Calculated properties

We ran PET-OMAD-S+D3(BJ) (machine-learned potential) on K2Na2H4SeS3 (Cm) (remark: doubtful: it relaxed to a cell whose proportions differ from the given one's by over 8%) and found that its volume is 18.7 Å³ per atom. We ran CHGNet 0.3.0 (machine-learned potential) on B2 AlCo (+1% biaxial strain in the (001) plane, other dimensions held) and found that its min. optical phonon freq. at Γ (imag. as negative) is 212.0 cm-1. When La2MnAlO6 (P4/mmm) is calculated with SCAN, the calculated band gap is 0.00 eV. When tetragonal GaAl2BAs4 (P-42m, #111) (+1.2% biaxial strain in the (001) plane) is calculated with MACE-MPA-0 (machine-learned potential), the total energy per atom referenced to zero strain is 1.928 meV atom⁻¹ and the ⟨σ∥⟩ (tension positive) is 1.216 GPa.